Computed values

r2SCAN+D3(BJ) gives AlGa3P2As2 (space group Fmm2) (remark: doubtful: it includes the strain energy of another functional's geometry) a mixing enthalpy with respect to P-4m2 Al2PAs and P-4m2 Ga2PAs of 2.386 meV atom⁻¹.

GGA-PBEsol predicts that TiGe2O6 (space group C2) has a v_t (polycrystal) of 2.046 km s⁻¹ and a Θ_D (elastic) of 278.8 K.

r²SCAN predicts that ordered GeS0.5Se0.5 (space group P2_1/m) has an orientationally averaged effective hole mass (harmonic average) of 0.453 mₑ.

HSE06 predicts that a (10-10)-cut slab of Na3Bi (sodium bismuthide) (around 9 angstroms thick, outermost sodium swapped out for lithium) has a calculated band-gap energy of 0.32 eV.

SevenNet-0 (machine-learned potential) gives Al6Ga2P7Sb (space group Cm) an E_form of -0.52 eV atom⁻¹.

GGA-PBEsol predicts that the (100) surface of MgSiO3 (magnesium metasilicate) (space group C2/m) (d_slab = 20.7 Å) has an E_vac − E_CBM of 3.26 eV.

GGA-PBEsol gives Ni at a substitutional site (Ni_{Mn}) in Mn (manganese) (space group Fm-3m) (substitution level 1/27) (remark: doubtful) an energy of substitution of 0.00 eV.

vdW-DF-cx predicts that a (001)-cut slab of MoPt (t_film ≈ 10 Å, surface ∥ parent {10-10}_hex) has a DOS near E_F (about ±0.2 eV) of 0.919 states/eV per atom.

GGA-PBEsol gives a (100) film of TaNb (about 10 Å thick ({100} on the underlying cubic axes), with Ti for the outermost Nb) a DOS near E_F (about ±0.2 eV) of 0.965 states/eV per atom.

PET-OMAD-S (machine-learned potential) gives In3Al2GaP3As3 (space group Cm) (remark: without LO-TO splitting) a highest optical phonon frequency at Γ of 409 cm-1.

AM05 gives SnGe2Se3(11-20) surface (space group P3m1) (d_slab = 4.0 Å) a valence band maximum below the vacuum level of 4.75 eV.

GGA-PBE predicts that Bi substituting for Se (Bi_{Se}) in BaMgSe2 (space group R-3m) (substitution level 1/14) has an a-axis length of 4.375 Å, a c lattice constant of 21.09 Å, a doped-site bond distance d_avg, averaged over the 3 nearest neighbours of 3.037 Å and a change in average atomic volume of 2.587 %.

GGA-PBEsol gives a neutral Mg vacancy (site 4 of 5) in Mg5ZnO6 (space group Cm) (36-atom cell) a total spin magnetic moment of the cell of 2 μB and a max. atomic spin moment m_s of 0.182 μB.

r²SCAN predicts that neutral Ta on the Ge site (Ta_{Ge}) in TaTi3Si3Ge (space group Pmm2) (32-atom simulation cell) has an average outward movement of the atoms coordinating the defect site of -0.026 Å and a largest displacement of a host atom of 0.215 Å.

GGA-PBEsol predicts that the (110) surface of TaRuNiAl (space group P4mm) (6.3 Å film) has a DOS near E_F (about ±0.2 eV) of 0.816 states/eV per atom.

r²SCAN predicts that ordered Ge0.5Si0.5O2 (space group C222_1) has an orientationally averaged effective hole mass (harmonic average) of 2.583 mₑ.